Within PBEsol, ScBiAl2O6 (space group R3) (remark: doubtful: it includes the strain energy of another functional's geometry) is found to have a mixing energy relative to BiAlO3 and ScAlO3 in the R3c structure of 39.58 meV per atom.